Calculated properties

With r2SCAN with half a core hole, we obtain for an O atom (neighbours Zn at 1.92 Å (which has 4 O), Zn at 2.02 Å (4 O), In at 2.16 Å (5 O), Zn at 2.16 Å (4 O); 2.25 Å from the defect) at an O vacancy (charge 0; the missing O was bonded to 3 In and 1 Zn; nearest metals In at 1.9 Å, Zn at 2.3 Å, In at 2.4 Å, In at 2.5 Å and Zn at 2.8 Å) in amorphous phase of In-Ga-Zn-O with 2:1:3 cation stoichiometry (1 eV smearing, energy calibration from the experimental ZnO peak position) (remark: such values missed their lab check; a learned potential made the glass; it may ionize in a larger cell) an E_onset (O K-edge, σ = 0.25 Mb) of 531.34 eV, a normalized first moment of the O K-edge XAS spectrum over 528–548 eV of 538.45 eV, a 1st peak energy in O K-XANES (of 4 peaks) of 533.2 eV, an O K-edge NEXAFS peak energy (2nd peak out of 4) of 534.6 eV, an O K-edge XANES peak position (peak 3 of 4) of 537.1 eV and a X-ray absorption peak energy Ep (O K edge, 4th of 4 peaks) of 538.8 eV.
With LAK with a full core hole on r2SCAN geometries, we obtain for an O atom (neighbours In at 2.09 Å (which has 5 O), Zn at 2.09 Å (5 O), In at 2.15 Å (6 O), In at 2.20 Å (6 O)) in amorphous phase of In-Ga-Zn-O with 5:1:6 cation stoichiometry (pristine structure from quench run 7, 1 eV line broadening, absolute energy scale set by the measured peak of ZnO) (remark: such values missed their lab check; a learned potential made the glass) an E_onset (O K-edge, σ = 0.25 Mb) of 531.22 eV, a normalized first moment of the O K-edge XAS spectrum over 528–548 eV of 538.52 eV, a 1st peak energy in O K-XANES (of 4 peaks) of 532.4 eV, an O K-edge NEXAFS peak energy (2nd peak out of 4) of 534.9 eV, an O K-edge XANES peak position (peak 3 of 4) of 537.6 eV and a X-ray absorption peak energy Ep (O K edge, 4th of 4 peaks) of 544.1 eV.